the aqueous cleavage of the Ga-P bond of Ga(OH)2(H2O)-PH2 (a cluster model of GaP) by water, no further explicit waters, etchant at 1 mol/L, hydrolysis by ωB97M-V/C-PCM//B3LYP-D4 (remark: this method missed its lab check; the change with temperature is unreliable; the metal has fewer neighbors than in many solids, so may react far more easily than its film; the metal may hold too few waters; ωB97M-V's barriers on metals are below measured ones) -> lg(k/s⁻¹) per bond from Eyring theory in pure H2O at 80 °C -0.2, lg(k/s⁻¹) per bond from Eyring theory in pure H2O at 160 °C 1.3
a free-standing (101) film of 5 cation layers cut from tetragonal (P42/nmc) HfO2, indexed on a 3.6 × 3.6 × 5.2 Å cell, with 1 × (O added as a peroxide) on each face per 45 Å² cell by r2SCAN on r2SCAN+rVV10 geometries (remark: not checked against measurements) -> surface energy γ (mean of both faces, relative to the crystal and free O2 at 0 K) 1.28 J m-2, energy measured from the monoclinic (P21/c) bulk and a reservoir of free O2 at 0 K 504.9 meV per cation, parent-crystal ΔE vs. bulk monoclinic (P21/c) 147.5 meV per cation, adsorption energy per O atom as peroxide, relative to the bare film and O2 (negative if favorable) -0.097 eV, magnitude of the vacuum-level step across the film 0.00 eV
Si–Cl bond cleavage in Si(OH)3-Cl by HF2⁻ in aqueous solution, associative attack at 1 molar etchant, with 3 more water molecules included explicitly by ωB97M-V/C-PCM//B3LYP-D4 (remark: this method missed its lab check) -> complexation free energy at 25 °C (reactant complex minus separated reactants) 2.0 kJ/mol, ΔG‡(TS1) vs. separated reactants (Si–F formation + H transfer, 25 °C) 24.5 kJ/mol, free energy of the adduct intermediate relative to the isolated reactants at 25 °C -9.7 kJ/mol, Gibbs free energy change ΔG on going from the separated reactants to the second TS (Si–Cl scission) at 25 °C -10.6 kJ/mol, product-complex free energy at 25 °C, referenced to the free reactants -69.7 kJ/mol
bare C54-TiSi2(001), surface Ti atom (bonded to 7 Si, and to O of the adsorbate; 0.1 Å above the adsorbate-free surface's top heavy atom) beside intact adsorbed AlMe2(OiPr), coverage 0.64 per nm² by RPBE ΔSCF on r2SCAN+rVV10 geometries (remark: its lab check passed, but had no case like this; the thin slab distorts; the surface is metastable, as it has a lower form; its calibration, in a metal, may not carry over; a bond of the surface opens) -> Ti 2p3/2 core-level binding energy relative to EF (calibrated against one experimental peak) 454.14 eV
(0001)-oriented AlN whose top aluminum layer is 75% NH2-capped and 25% NH3-capped, etch step *Al + *NH2 + HF(g) + H2O(g) → *Al-F + H2O(g) + NH3(g) (HF turning NH2 into NH3, with H2O as the proton's relay), supercell cross-section 1.00 nm² by RPBE//r2SCAN+rVV10 (remark: not checked against measurements; the polar slab has an unscreened field) -> activation barrier (from an intermediate) 1.93 eV, transition state energy ETS referenced to the free reactants 1.30 eV, reverse barrier height (from an intermediate state) 0.42 eV
amorphous SiO2 with 4.1 OH/nm², reaction O-H* + Ru(tmm)(CO)3 → O-Ru(CO)3(tmm·H)* (Ru(tmm)(CO)3 = tricarbonyl(trimethylenemethane)ruthenium) at a full inhibitor layer of benzotriazole (bound by benzotriazole + OH* → C6H4N3* + H2O; 2.1 per nm²), less one molecule per cell,, supercell area 1.45 nm², p_gas = 10 Pa by transition-state theory on rev-vdW-DF2//r2SCAN+rVV10 (remark: not checked against measurements; a lower path may exist; one patch of a glass that a learned potential made; the reference layer relaxed to a lower form; the slab has a lower form; with estimated vibrations) -> Arrhenius activation energy at 250 °C, relative to the adsorbed state 1.47 eV, log10[k(250 °C)/s⁻¹] for the adsorbed precursor state reacting -1.2, log10(k_−1/s⁻¹) for the reverse step at 250 °C 0.2, log10 of the gross forward rate per site in s⁻¹ at 250 °C, not corrected for the reverse reaction -9.3
iPrOH adsorbed on bare Co(0001), undissociated, 1.19 molecules/nm² by vdW-DF2 (remark: the same calculation in r2SCAN+rVV10 missed its lab check) -> electronic adsorption energy ΔE_ads, exothermic negative -0.51 eV
gaseous [Mo(OMe)5]2 by PBE0-D3(BJ) (remark: a ground state's spin is unsure) -> energy of the triplet above the singlet 0.4 kJ/mol
a CuInP2S6-type monolayer of CuInP2S6 at the transition state of uniform polarization reversal, the polar form is taken with its dipole pointing up, doped by two symmetric gates, carriers at 300 K, atoms held fixed by DFT-LDA (remark: not checked against measurements) -> electronic free energy relative to its polar form with 10×10¹³ holes per cm² 38.52 meV per 10-atom cell, electronic free energy relative to its polar form with 3×10¹³ holes per cm² 157.02 meV per 10-atom cell, electronic free energy relative to its polar form with 1×10¹³ holes per cm² 195.11 meV per 10-atom cell, electronic free energy relative to its polar form with no carriers 214.53 meV per 10-atom cell, electronic free energy relative to its polar form with 1×10¹³ electrons per cm² 211.27 meV per 10-atom cell, electronic free energy relative to its polar form with 3×10¹³ electrons per cm² 202.02 meV per 10-atom cell
AlCu (C2/m, #12), Al-site W, 4i Wyckoff site of Al, closest atom Cu at a distance of 2.43 Å, unit cell with β = 125° by r2SCAN meta-GGA -> ΔV_rel, 240-site supercell 1.4 Å^3, separation between the defect atom and its nearest Cu neighbour 2.55 angstrom, off-center displacement of the W defect atom 0.12 angstrom, net atomic charge of the W defect atom from Bader analysis -0.56 e
CaIn2Pd (Cmcm, #63), at the r2SCAN equilibrium geometry, lattice constants ordered a < c < b by LAK + Boltzmann transport with a constant mean free path (remark: the same calculation in r2SCAN missed its lab check; a component's sign depends on the scattering that is assumed) -> ordinary Hall coefficient R0 at 295 K in a weak field parallel to a (negative for electron-like carriers) -0.688 ×10⁻¹⁰ m³/C, 295 K ordinary Hall coeff. (low field, B along b, − for electrons, + for holes) 4.30 ×10⁻¹⁰ m³/C, ordinary weak-field Hall coefficient at 295 K with the field along the c axis (negative for electron-like carriers) -0.967 ×10⁻¹⁰ m³/C, low-field ordinary Hall constant at 295 K, averaged over field directions (positive if hole-like) 0.883 ×10⁻¹⁰ m³/C
SiCl4 adsorbed on bare Ge(111), with adatoms and rest atoms (2×2), coverage 0.60 per nm², reacted: split into SiCl3 (on Ge) and Cl (on Ge), 1 Si-Cl bond opened by rev-vdW-DF2//r2SCAN+rVV10 (remark: the same calculation in r2SCAN+rVV10 missed its lab check; other products may be lower) -> energy of reactive adsorption from the gas phase, negative for exothermic adsorption -1.32 eV
TiBr_ads + H_ads -> Ti_ads + HBr_ads on Al3Ti(110) (Al-terminated) by RPBE//rev-vdW-DF2 (remark: this method puts whole depositions too far uphill; the program warned about an electronic state) -> ΔEr (each adsorbed species calculated separately) 2.22 eV
a-In-Zn-O (cation ratio In:Zn = 1:3), In atom (bonded to 6 O; 2.57 Å from the defect) at an O vacancy (charge +2; the missing O was bonded to 3 In and 1 Zn; nearest metals Zn at 1.7 Å, In at 2.6 Å, In at 2.7 Å, In at 2.8 Å and Zn at 3.2 Å) by LAK on r2SCAN geometries (remark: such values missed their lab check, which had only other elements; a learned potential made the glass; includes a lasting rearrangement of the glass) -> ¹¹⁵In C_Q 209 MHz
β-Ga2O3, Ga-site Al complexed with an O self-interstitial, charge -1, spin 1/2, on the Ga site with 6 O at a mean 2.00 Å, about C1 symmetry, nucleus: Ga with 6 O at 1.93 to 2.19 Å, 2.49 Å from the atom with the most spin by HSE06 hybrid DFT (remark: this charge is never the stable one) -> ⁶⁹Ga nuclear quadrupole coupling eQV_zz/h 23.6 MHz, EFG asymmetry parameter η 0.46, N↑ − N↓ in the atom's Voronoi cell -0.006 electrons, net s-electron spin within the atom's projector augmented-wave sphere -0.002 electrons, net p-electron spin within the atom's projector augmented-wave sphere -0.004 electrons
otherwise Cl-passivated Si(001)-(2 × 1) surface, reaction SiH3Cl(g) → SiH3* + Cl* (dissociative adsorption) at the two atoms of one dimer (bare Si and bare Si), slab area 2.36 nm² per cell by HSE06-D3(BJ)//r2SCAN+rVV10 (remark: r2SCAN+rVV10 missed its lab check on barriers) -> energy barrier relative to the adsorbed reactants 0.19 eV, transition state energy ETS referenced to the non-interacting reactants -0.63 eV, backward energy barrier 1.92 eV
CCC(ads) → C2(ads) + C(ads) on mixed-terminated (Al/Sc) Al3Sc(111) by optB88-vdW//rev-vdW-DF2 (remark: not checked against measurements; an adsorbed atom has sunk below the surface; the surface itself rearranges) -> ΔEr (each adsorbed species calculated separately) -0.55 eV
gas-phase ion-pair formation e⁻ + HfF2(NMe2) → HfF2⁺ + NMe2⁻ + e⁻ by ωB97M-V//ωB97X-D3(BJ) (remark: not checked against measurements) -> thermochemical threshold Eth(0 K) 11.11 eV
Rh (Fm-3m, #225), substrate-free layer, 1.14 nm thick, parallel to the (100) plane, 6 atomic layers thick, top surface covered by an ordered oxygen overlayer at 6.9 atoms nm⁻², T = 300 K, current ∥ [001] by PBEsol on rescaled r2SCAN geometries (remark: not checked against measurements) -> ballistic Landauer conductance per width 21.3 G₀/nm, ballistic electrical conductance divided by cross-section area 1.46 ×10¹⁵ S/m², ballistic conductance per unit area relative to bulk 0.608, ratio of electrical conductivity to that of the bulk for a common constant relaxation time 0.360, ballistic conductance relative to the clean film along the same crystal direction 0.756
amorphous In-Ga-Zn oxide (In:Ga:Zn = 5:1:6), O atom (bonded to 2 In and 2 Zn; 3.12 Å from the defect) at an O vacancy (charge +2; the missing O was bonded to 1 In and 3 Zn; nearest metals Zn at 1.8 Å, Zn at 2.4 Å, Zn at 2.5 Å, Zn at 2.9 Å and In at 3.2 Å) by LAK on r2SCAN geometries (remark: such values missed their lab check; a learned potential made the glass) -> ¹⁷O C_Q -1.99 MHz
gas-phase dissociative ionization e⁻ + Ir(C5Me5)(C2H4)2 → Ir(C2H4)2⁺ + C5Me5 + 2 e⁻ by ωB97M-V//ωB97X-D3(BJ) (remark: not checked against measurements; a ground state's spin is unsure) -> thermochemical threshold Eth(0 K) 11.48 eV
zinc-blende GaSb (F-43m), C on Ga's site by HSE06 hybrid DFT (remark: an unsure finite-size correction; a lower state may be missing; this method missed its lab check on levels) -> emission bandwidth at 300 K for hole capture by a center of charge 0 0.18 eV
interstitial H in a stack of amorphous HfO2 between Ti3AlC(001) electrodes, 4.0 Å inside the electrode from interface 1, 7.2×10¹³ per cm² by DFT (PBEsol) (remark: one site in one model) -> Bader charge on H -0.83 e
interstitial H near the a-HfO2/a-InGaZn4O7 interface, depth of 1.1 Å in amorphous HfO2 from interface 1, 1 O neighbor(s) in charge state +1, 1 Hf and 1 Zn neighbor(s) in charge state -1 by r2SCAN meta-GGA (remark: one site in one model; shallow levels aren't counted) -> lowest-formation-energy charge state across the whole amorphous InGaZn4O7 band gap 1 e
clean Pt(111) vs. amorphous SiO2 with 4.1 OH/nm², initial uptake of HfI4 with no inhibitor, gas-phase precursor at a pressure of 10 Pa by transition-state theory on r2SCAN+rVV10 (no better than guessing on published processes) (remark: this method missed its lab check on sticking probabilities; first steps on ideal surfaces, not a film's selectivity; one patch of a glass that a learned potential made; the reference surface relaxed to a lower form; the slab has a lower form; this approach missed its lab check on selectivity; uptake on Pt(111) may be too high) -> log10[uptake rate on Pt(111) / uptake rate on SiO2] at 150 °C 0.0, log10[uptake rate on Pt(111) / uptake rate on SiO2] at 250 °C 0.0, log10[uptake rate on Pt(111) / uptake rate on SiO2] at 350 °C 0.0
Pt(111)/w-Al0.67Sc0.33N(0001)/Pt(111) capacitor in short circuit, 8 cation planes thick, ordered alloy with zigzag chains of the rarer cation, fcc Pt strained to fit the film, abrupt single-domain model, with 2/3 N added for each outermost cation at its top interface, at the top electrode by r2SCAN+rVV10 (remark: this method missed its lab check; an electrode reconstructed; includes any change in the interface's bonding) -> Φn(P away from electrode) − Φn(P toward electrode) 0.11 eV, thick-film-scaled change in the interfacial barrier EC − EF on ferroelectric switching (P away from minus toward the electrode) 0.11 eV, effective interfacial screening length 0.004 angstrom
interstitial O in amorphous InGaZnO4 of low density (4.75 g/cm³), at a site where it rests at charge 0 as a peroxide ion, with O bonded to Ga at 1.91 Å, Zn at 2.03 Å, and O bonded to Ga at 1.89 Å, Zn at 2.20 Å by r2SCAN meta-GGA (remark: a learned potential made the glass; not checked against measurements, and a related check on crystals missed; a single hole may be bound too weakly; one site in one model; a lower form of another sort isn't counted) -> charge-state transition level (0/-1) under the CBM 0.67 eV, charge-state transition level (-1/-2) under the CBM 1.07 eV, charge-state transition level (0/-1) referenced to the VBM 0.93 eV, charge-state transition level (-1/-2) referenced to the VBM 0.53 eV
gas-phase dissociative ionization e⁻ + Si(CH2tBu)(OMe)3 → Si(OMe)3⁺ + CH2tBu + 2 e⁻ by PBE0-D3(BJ)//ωB97X-D3(BJ) (remark: not checked against measurements) -> thermochemical threshold Eth(0 K) 10.02 eV
NH2/NH-terminated β-Si3N4(0001) (6.0 NH2/nm², 6.0 NH/nm²), etch step (*N)2(*NH)SiCl + HF(g) + H2O(g) → (*N)2(*NH)SiF + HCl(g) + H2O(g) (HF replacing Cl, with H2O as the proton's relay), supercell cross-section 1.50 nm² by HSE06-D3(BJ)//r2SCAN+rVV10 with a CCSD(T) cluster correction (remark: r2SCAN+rVV10 missed its lab check on barriers) -> activation barrier relative to the adsorbed reactants 1.93 eV, transition state energy ETS referenced to the free reactants 0.93 eV, activation energy of the reverse reaction starting from the adsorbed products 2.11 eV
Al-doped HfO2/SiO2 bilayer on the Si(001) substrate, mean line of the regular O atoms inside the amorphous HfO2 in a stack by PBEsol ΔSCF on HSE06 geometries (remark: one small model of the interface; includes this model's interface dipole) -> O 1s binding energy relative to the Si valence band maximum, calibrated to one experimental peak 531.40 eV
one tungsten atom incorporated on the zirconium sublattice of ZrSi2 at 4.3 Å below the silicon-terminated (021) face, axes c < a < b by RPBE on rescaled rev-vdW-DF2 geometries (remark: the same calculation in rev-vdW-DF2 missed its lab check on pure metals) -> substitutional energy of W at the Zr site (μ_W and μ_Zr from the pure solids) 2.24 eV, energy change on moving the impurity to this site from an equivalent site 4.6 Å below the surface -0.04 eV
free pair of neutral nickel and hafnium atoms, b = 0 trajectory on the lowest electronic state found, as a function of relative translational energy by scalar-relativistic CCSD(T) (remark: not checked against measurements; less sure, as one determinant describes the pair poorly) -> r_min at 300 eV 0.844 angstrom